{"compound": "Cl on O's site in amorphous InGaZnO4 of low density (5.24 g/cm³)", "system": "at an O site originally bonded to Zn at 1.99 Å, Zn at 2.00 Å, In at 2.05 Å, In at 2.16 Å", "method": "HSE06", "remark": "a learned potential made the glass; not checked against measurements; one site in one model; includes a lasting rearrangement of the glass", "Fermi level, counted upwards from the conduction band minimum, at which the ion takes two electrons and parts into a neutral O vacancy and a distant ion (charge +1) [eV]": 0.26}
{"compound": "Cl_O in amorphous In-Zn oxide (In:Zn = 2:1)", "system": "at an O site originally bonded to Zn at 1.87 Å, In at 2.04 Å, Zn at 2.05 Å", "method": "r2SCAN", "remark": "a learned potential made the glass; not checked against measurements; one site in one model; includes a lasting rearrangement of the glass", "Fermi level, counted upwards from the conduction band minimum, at which the ion takes two electrons and parts into a neutral O vacancy and a distant ion (charge +1) [eV]": 1.34}
{"compound": "F on O's site in amorphous In-Ga oxide (In:Ga = 3:1)", "system": "at an O site originally bonded to Ga at 1.85 Å, In at 2.17 Å, In at 2.31 Å, In at 2.32 Å", "method": "HSE06", "remark": "a learned potential made the glass; not checked against measurements; one site in one model", "Fermi level, counted upwards from the conduction band minimum, at which the ion takes two electrons and parts into a neutral O vacancy and a distant ion (charge +1) [eV]": 0.92}
{"compound": "F_O in amorphous Ga-Zn oxide (Ga:Zn = 1:1)", "system": "at an O site originally bonded to Ga at 1.85 Å, Ga at 1.86 Å, Ga at 1.87 Å", "method": "HISS", "remark": "a learned potential made the glass; not checked against measurements; one site in one model", "Fermi level, counted upwards from the conduction band minimum, at which the ion takes two electrons and parts into a neutral O vacancy and a distant ion (charge +1) [eV]": -0.69}
{"compound": "F on O's site in amorphous In-Ga-Zn oxide (In:Ga:Zn = 4:1:1)", "system": "mean over sites", "method": "HSE06 (relaxed in HSE06)", "remark": "a learned potential made the glass; not checked against measurements; the sites that gave a value needn't be typical; some of the neutral vacancies are shallow in r2SCAN, and may ionise in a larger cell", "Fermi level, counted upwards from the conduction band minimum, at which the ion takes two electrons and parts into a neutral O vacancy and a distant ion (charge +1) [eV]": 0.80}
{"compound": "Cl_O in amorphous In-Ga-Zn-O (In:Ga:Zn = 2:3:1)", "system": "at an O site originally bonded to Ga at 1.94 Å, Ga at 2.06 Å, In at 2.23 Å, In at 2.37 Å", "method": "DD-PBE0", "remark": "a learned potential made the glass; not checked against measurements; one site in one model", "Fermi level, counted upwards from the conduction band minimum, at which the ion takes two electrons and parts into a neutral O vacancy and a distant ion (charge +1) [eV]": 0.41}
{"compound": "Cl_O in amorphous In-Ga oxide (In:Ga = 1:5)", "system": "at an O site originally bonded to Ga at 1.87 Å, Ga at 1.91 Å, Ga at 1.92 Å", "method": "HSE06", "remark": "a learned potential made the glass; not checked against measurements; one site in one model; includes a lasting rearrangement of the glass", "Fermi level, counted upwards from the conduction band minimum, at which the ion takes two electrons and parts into a neutral O vacancy and a distant ion (charge +1) [eV]": 0.29}
{"compound": "F_O in amorphous Ga-Zn oxide (Ga:Zn = 2:1)", "system": "at an O site originally bonded to Ga at 1.87 Å, Ga at 1.90 Å, Ga at 1.94 Å", "method": "HSE06", "remark": "a learned potential made the glass; not checked against measurements; one site in one model", "Fermi level, counted upwards from the conduction band minimum, at which the ion takes two electrons and parts into a neutral O vacancy and a distant ion (charge +1) [eV]": 0.00}
{"compound": "Cl_O in amorphous In-Ga-Zn-O (In:Ga:Zn = 1:3:2)", "system": "at an O site originally bonded to Ga at 1.82 Å, Ga at 1.88 Å, Zn at 1.94 Å", "method": "r2SCAN", "remark": "a learned potential made the glass; not checked against measurements; one site in one model", "Fermi level, counted upwards from the conduction band minimum, at which the ion takes two electrons and parts into a neutral O vacancy and a distant ion (charge +1) [eV]": 0.33}
{"compound": "F_O in amorphous In-Ga-Zn-O (In:Ga:Zn = 3:2:1)", "system": "mean over sites", "method": "HSE06 (relaxed in HSE06)", "remark": "a learned potential made the glass; not checked against measurements; some of the neutral vacancies are shallow in r2SCAN, and may ionise in a larger cell", "Fermi level, counted upwards from the conduction band minimum, at which the ion takes two electrons and parts into a neutral O vacancy and a distant ion (charge +1) [eV]": 0.66}
{"compound": "Cl_O in amorphous In-Ga-Zn-O (In:Ga:Zn = 10:1:1)", "system": "at an O site originally bonded to Ga at 1.84 Å, In at 2.04 Å, In at 2.14 Å", "method": "DD-PBE0", "remark": "a learned potential made the glass; not checked against measurements; one site in one model; includes a lasting rearrangement of the glass", "Fermi level, counted upwards from the conduction band minimum, at which the ion takes two electrons and parts into a neutral O vacancy and a distant ion (charge +1) [eV]": 0.07}
{"compound": "F_O in amorphous In-Ga-Zn-O (In:Ga:Zn = 1:4:1)", "system": "at an O site originally bonded to Ga at 1.81 Å, Ga at 1.91 Å, In at 2.12 Å", "method": "HISS", "remark": "a learned potential made the glass; not checked against measurements; one site in one model", "Fermi level, counted upwards from the conduction band minimum, at which the ion takes two electrons and parts into a neutral O vacancy and a distant ion (charge +1) [eV]": 0.32}